{"compound": "NiCoTiSi6", "space_group": "P3m1", "system": "+2% uniaxial strain parallel to [11-20]", "method": "PET-OMat-S (machine-learned potential)", "elastic strain energy [meV/atom]": 2.293, "axial stress under uniaxial loading (tensile positive) [GPa]": 2.600}
{"compound": "CaLaSn6", "space_group": "P4/mmm", "system": "-1% biaxial strain in the (110) plane", "method": "PET-OMAD-S (machine-learned potential)", "elastic strain energy [meV/atom]": 1.514, "direction-averaged in-plane stress σ_ip (positive for tension) [GPa]": -0.927}
{"compound": "WMo", "space_group": "P2/m", "system": "+2% biaxial strain in the (001) plane", "method": "PET-OMAD-S (machine-learned potential)", "elastic strain energy [meV/atom]": 15.79, "direction-averaged in-plane stress σ_ip (positive for tension) [GPa]": 8.035}
{"compound": "wurtzite ZnO", "space_group": "P63mc", "system": "+1.5% biaxial strain in the (0001) plane", "method": "GGA-PBE", "elastic strain energy [meV/atom]": 3.523, "direction-averaged in-plane stress σ_ip (positive for tension) [GPa]": 3.010}
{"compound": "AlIn3Sb2As2", "space_group": "C2", "system": "ε_biax = -0.8% in the (100) plane", "method": "MACE-MPA-0+D3(BJ) (machine-learned potential)", "elastic strain energy [meV/atom]": 0.638, "direction-averaged in-plane stress σ_ip (positive for tension) [GPa]": -0.431}
{"compound": "Mo3WSe3S3Te2", "space_group": "Pm", "system": "ε_biax = +3% in the (001) plane", "method": "MACE-MPA-0+D3(BJ) (machine-learned potential)", "elastic strain energy [meV/atom]": 21.55, "direction-averaged in-plane stress σ_ip (positive for tension) [GPa]": 5.345}
{"compound": "stannite-type copper zinc tin sulfide", "system": "+1.6% uniaxial strain parallel to [001]", "method": "revPBE+D3(BJ)", "elastic strain energy [meV/atom]": 0.753, "axial stress under uniaxial loading (tensile positive) [GPa]": 0.788}
{"compound": "ScCu2InO4", "space_group": "C2/m", "system": "+2% biaxial strain in the (010) plane", "method": "PBEsol+U", "elastic strain energy [meV/atom]": 9.222, "direction-averaged in-plane stress σ_ip (positive for tension) [GPa]": 5.448}
{"compound": "Ti3MoCN", "space_group": "Imm2", "system": "+3% uniaxial strain along [010], other dimensions held", "method": "CHGNet 0.3.0 (machine-learned potential)", "elastic strain energy [meV/atom]": 10.54, "axial stress under uniaxial loading (tensile positive) [GPa]": 8.411}
{"compound": "Ti4LaSr2NaO12", "space_group": "P-42m", "system": "ε_biax = -0.8% in the (001) plane", "method": "PET-OMat-S (machine-learned potential)", "elastic strain energy [meV/atom]": 1.421, "direction-averaged in-plane stress σ_ip (positive for tension) [GPa]": -2.395}
{"compound": "NiAs-type MoN", "space_group": "P63/mmc", "system": "+0.75% uniaxial strain along [0001]", "method": "GGA-PBE", "remark": "doubtful", "elastic strain energy [meV/atom]": 1.013}
{"compound": "BiSn", "space_group": "I-4m2", "system": "+3.6% biaxial strain in (100), no Poisson relaxation", "method": "PET-OMat-S (machine-learned potential)", "elastic strain energy [meV/atom]": 22.07, "direction-averaged in-plane stress σ_ip (positive for tension) [GPa]": 2.861}
{"compound": "TiSi2O6", "space_group": "C222", "system": "-2.25% biaxial strain in the (100) plane, other dimensions held", "method": "PET-MAD-S 1.6 (machine-learned potential)", "elastic strain energy [meV/atom]": 11.60, "direction-averaged in-plane stress σ_ip (positive for tension) [GPa]": -5.400}
{"compound": "In4Te2SeS", "space_group": "P3m1", "system": "-3% biaxial strain in (0001), no Poisson relaxation", "method": "DFT-LDA", "elastic strain energy [meV/atom]": 15.46, "direction-averaged in-plane stress σ_ip (positive for tension) [GPa]": -2.903}
{"compound": "Zr2SnBaO6", "space_group": "Pmm2", "system": "ε_biax = -3.6% in the (010) plane", "method": "DFT-LDA", "elastic strain energy [meV/atom]": 35.75, "direction-averaged in-plane stress σ_ip (positive for tension) [GPa]": -11.67}
{"compound": "SnCuAg2", "space_group": "Pmm2", "system": "ε_biax = +1.6% in the (001) plane", "method": "PET-OMAD-S (machine-learned potential)", "elastic strain energy [meV/atom]": 2.813, "direction-averaged in-plane stress σ_ip (positive for tension) [GPa]": 1.587}
{"compound": "boron thiophosphate", "space_group": "I222", "system": "ε_biax = +1.2% in the (001) plane", "method": "r²SCAN+D3(BJ)", "elastic strain energy [meV/atom]": 1.588, "direction-averaged in-plane stress σ_ip (positive for tension) [GPa]": 1.036}
{"compound": "Si6C5Ge", "space_group": "Cm", "system": "+0.8% uniaxial strain parallel to [001]", "method": "CHGNet 0.3.0 (machine-learned potential)", "elastic strain energy [meV/atom]": 0.349, "axial stress under uniaxial loading (tensile positive) [GPa]": 1.147}
{"compound": "Ti2PbBaO6", "space_group": "Pmm2", "system": "+3% [001]/[010] shear strain", "method": "GGA-PBEsol", "elastic strain energy [meV/atom]": 2.929, "shearing stress (τ) [GPa]": 2.512}
{"compound": "413 MAX phase AlTi4N3", "system": "+2% biaxial strain in (0001), no Poisson relaxation", "method": "GFN1-xTB (tight binding)", "elastic strain energy [meV/atom]": 11.46, "direction-averaged in-plane stress σ_ip (positive for tension) [GPa]": 8.443}
{"compound": "NiAl", "space_group": "R-3m", "system": "ε_biax = +1.5% in the (0001) plane", "method": "PET-MAD-S 1.6 (machine-learned potential)", "elastic strain energy [meV/atom]": 3.962, "direction-averaged in-plane stress σ_ip (positive for tension) [GPa]": 3.330}
{"compound": "LiSbTe2", "space_group": "P-3m1", "system": "-2% uniaxial strain along [0001]", "method": "MACE-MPA-0 (machine-learned potential)", "elastic strain energy [meV/atom]": 1.109, "axial stress under uniaxial loading (tensile positive) [GPa]": -0.642}
{"compound": "chalcopyrite silver aluminum diselenide", "system": "ε_biax = +3% in the (110) plane", "method": "PBE+D3(BJ)", "elastic strain energy [meV/atom]": 11.43, "direction-averaged in-plane stress σ_ip (positive for tension) [GPa]": 2.491}
{"compound": "Ni3Fe2Mn", "space_group": "P2/m", "system": "+3% biaxial strain in (001), no Poisson relaxation", "method": "GGA-PBE", "remark": "doubtful", "elastic strain energy [meV/atom]": 24.47}
{"compound": "Co4V3TiSi4", "space_group": "Pm", "system": "+1.6% uniaxial strain parallel to [100]", "method": "PET-OMat-S (machine-learned potential)", "elastic strain energy [meV/atom]": 2.045, "axial stress under uniaxial loading (tensile positive) [GPa]": 3.362}
{"compound": "ZrHf2SSe5", "space_group": "P3m1", "system": "+1.6% biaxial strain in (0001), no Poisson relaxation", "method": "PBE+D3(BJ)", "elastic strain energy [meV/atom]": 5.377, "direction-averaged in-plane stress σ_ip (positive for tension) [GPa]": 2.181}
{"compound": "PtPdGeSi", "space_group": "Pm", "system": "ε_biax = -4.5% in the (100) plane", "method": "PET-MAD-S 1.6 (machine-learned potential)", "elastic strain energy [meV/atom]": 43.09, "direction-averaged in-plane stress σ_ip (positive for tension) [GPa]": -10.05}
{"compound": "8H-silicon carbide", "space_group": "P6_3mc", "system": "ε_biax = +3% in the (10-10) plane", "method": "PET-OMat-S (machine-learned potential)", "elastic strain energy [meV/atom]": 28.96, "direction-averaged in-plane stress σ_ip (positive for tension) [GPa]": 14.01}
{"compound": "HgZnMg2STe3", "space_group": "Pmm2", "system": "ε_biax = -0.5% in the (001) plane", "method": "MACE-MPA-0 (machine-learned potential)", "elastic strain energy [meV/atom]": 0.207, "direction-averaged in-plane stress σ_ip (positive for tension) [GPa]": -0.214}
{"compound": "cubic strontium fluoride", "system": "ε_biax = +2.4% in the (110) plane", "method": "PBE+D3(BJ)", "elastic strain energy [meV/atom]": 6.781, "direction-averaged in-plane stress σ_ip (positive for tension) [GPa]": 2.619}
{"compound": "In4NPAs2", "space_group": "Pm", "system": "-2.4% uniaxial strain parallel to [010]", "method": "GFN1-xTB (tight binding)", "elastic strain energy [meV/atom]": 2.778, "axial stress under uniaxial loading (tensile positive) [GPa]": -1.541}
{"compound": "ZrHfSr2O6", "space_group": "P2_1/c", "system": "ε_biax = +2.4% in the (001) plane", "method": "MACE-MPA-0 (machine-learned potential)", "elastic strain energy [meV/atom]": 13.94, "direction-averaged in-plane stress σ_ip (positive for tension) [GPa]": 6.337}